{"formula": "restructured a-SiO2 with OH groups after adsorption of 2.8 HF molecules per nm²", "case": "periodic surface cell, 1.45 nm² in area", "xc": "r2SCAN+rVV10", "remark": "a rebuilt layer, which a real surface needn't reach; one patch of a glass that a learned potential made", "Bader charge state (average net charge) of newly added H attached to 1 O [e]": 0.65, "mean H-O bond length for added H bonded to 1 O [Å]": 0.976}
{"formula": "clean (2×2) adatom-reconstructed Si(111) surface, with rest atoms, after uptake of 3.9 H atoms/nm²", "case": "periodic surface cell, 1.53 nm² in area", "xc": "r2SCAN+rVV10", "Bader charge state (average net charge) of newly added H attached to 1 Si [e]": -0.67, "mean H-Si bond length for added H bonded to 1 Si [Å]": 1.497}
{"formula": "4H-SiC(0001), with one H on each top Si atom, after adsorbing 2.0 H per nm²", "case": "periodic surface cell, 0.98 nm² in area", "xc": "r2SCAN+rVV10", "remark": "a rebuilt layer, which a real surface needn't reach; on the hexagonally stacked one of this polytype's two terraces", "Bader charge state (average net charge) of newly added H attached to 1 Si [e]": -0.73, "mean H-Si bond length for added H bonded to 1 Si [Å]": 1.446}
{"formula": "surface obtained by adsorbing 2.5 HCl per nm² on bare a-HfO2", "case": "periodic surface cell, 1.20 nm² in area", "xc": "r2SCAN+rVV10", "remark": "a rebuilt layer, which a real surface needn't reach; one patch of a glass that a learned potential made", "Bader charge state (average net charge) of newly added H attached to 1 O [e]": 0.61, "mean H-O bond length for added H bonded to 1 O [Å]": 0.968}
{"formula": "monolayer MoS2 with 2.9 S per nm² replaced by O", "case": "periodic surface cell, 1.40 nm² in area", "xc": "r2SCAN+rVV10", "Bader charge state (average net charge) of newly added O attached to 3 Mo [e]": -1.05, "mean O-Mo bond length for added O bonded to 3 Mo [Å]": 2.088}
{"formula": "anatase TiO2(001) bearing 4.7 terminal OH groups per nm², after uptake of 3.1 HCl per nm²", "case": "periodic surface cell, 1.28 nm² in area", "xc": "r2SCAN+rVV10", "Bader charge state (average net charge) of newly added Cl attached to 1 Ti [e]": -0.68, "mean Cl-Ti bond length for added Cl bonded to 1 Ti [Å]": 2.449}
{"formula": "clean (10-10) surface of GaN following HCl adsorption to a coverage of 4.1 molecules/nm²", "case": "periodic surface cell, 0.99 nm² in area", "xc": "r2SCAN+rVV10", "Bader charge state (average net charge) of newly added Cl attached to 1 Ga [e]": -0.63, "mean Cl-Ga bond length for added Cl bonded to 1 Ga [Å]": 2.172}
{"formula": "initially bare NiAl(110), after adsorbing 8.7 I per nm²", "case": "0.92 nm² cell", "xc": "r2SCAN+rVV10", "remark": "a rebuilt layer, which a real surface needn't reach", "mean Bader charge (added I bonded to 1 Al and 1 Ni) [e]": -0.49, "mean I-Ni bond length (added I bonded to 1 Al and 1 Ni) [Å]": 2.520, "mean I-Al bond length (added I bonded to 1 Al and 1 Ni) [Å]": 2.719}
{"formula": "Cl/Ge(100), coverage 4.7 Cl nm⁻², adsorbed on the clean p(2×2) buckled-dimer reconstruction", "case": "periodic surface cell, 1.28 nm² in area", "xc": "r2SCAN+rVV10", "Bader charge state (average net charge) of newly added Cl attached to 1 Ge [e]": -0.52, "mean Cl-Ge bond length for added Cl bonded to 1 Ge [Å]": 2.159}
{"formula": "HCl-adsorbed rutile SnO2(110) (surface density 0.8 HCl nm⁻², no preadsorbed species)", "case": "periodic surface cell, 1.29 nm² in area", "xc": "r2SCAN+rVV10", "remark": "sensitive to the slab's thickness", "Bader charge state (average net charge) of newly added H attached to 1 O [e]": 0.62, "mean H-O bond length for added H bonded to 1 O [Å]": 0.976}
{"formula": "a rearranged form of fluorinated β-Ga2O3(010), with terminal F and bridging F, after replacing 2.9 O per nm² by 2 F each", "case": "1.37 nm² cell", "xc": "r2SCAN+rVV10", "remark": "a rebuilt layer, which a real surface needn't reach", "Bader charge state (average net charge) of newly added F attached to 2 Ga [e]": -0.75, "mean F-Ga bond length for added F bonded to 2 Ga [Å]": 1.927}
{"formula": "Cu(111) slab, initially bare, with I surface coverage of 4.6 atoms per square nanometre", "case": "periodic surface cell, 0.66 nm² in area", "xc": "r2SCAN+rVV10", "mean Bader charge (added I bonded to 3 Cu, in an hcp hollow) [e]": -0.30, "mean I-Cu bond length (added I bonded to 3 Cu, in an hcp hollow) [Å]": 2.649}
{"formula": "(010) face of orthorhombic NiSi (Pnma, b shortest), initially bare, with fluorine adsorbed at an areal density of 10.6 atoms nm⁻²", "case": "periodic surface cell, 1.13 nm² in area", "xc": "r2SCAN+rVV10", "remark": "a rebuilt layer, which a real surface needn't reach; the starting surface has a lower form", "Bader charge state (average net charge) of newly added F attached to 1 Si [e]": -0.86, "mean F-Si bond length for added F bonded to 1 Si [Å]": 1.588}
{"formula": "initially bare bixbyite In2O3(111) surface at an adsorbed HF coverage of 5.1 nm⁻²", "case": "periodic surface cell, 1.78 nm² in area", "xc": "r2SCAN+rVV10", "remark": "a rebuilt layer, which a real surface needn't reach", "Bader charge state (average net charge) of newly added F attached to 1 In [e]": -0.78, "mean F-In bond length for added F bonded to 1 In [Å]": 2.052}
{"formula": "fluorinated wurtzite ZnO(0001), with 5.6 bridging F per nm², after adsorbing 5.5 HF per nm²", "case": "1.08 nm² cell", "xc": "r2SCAN+rVV10", "remark": "a rebuilt layer, which a real surface needn't reach; the polar slab has an unscreened field", "Bader charge state (average net charge) of newly added H attached to 1 O [e]": 0.57, "mean H-O bond length for added H bonded to 1 O [Å]": 0.963}
{"formula": "Mo(110) slab, initially bare, with Cl surface coverage of 3.6 atoms per square nanometre", "case": "periodic surface cell, 0.84 nm² in area", "xc": "r2SCAN+rVV10", "Bader charge state (average net charge) of newly added Cl attached to 3 Mo [e]": -0.65, "mean Cl-Mo bond length for added Cl bonded to 3 Mo [Å]": 2.554}
{"formula": "Al(111) slab, initially bare, with Br surface coverage of 10.9 atoms per square nanometre", "case": "periodic surface cell, 0.83 nm² in area", "xc": "r2SCAN+rVV10", "remark": "a rebuilt layer, which a real surface needn't reach", "Bader charge state (average net charge) of newly added Br attached to 1 Al [e]": -0.78, "mean Br-Al bond length for added Br bonded to 1 Al [Å]": 2.254}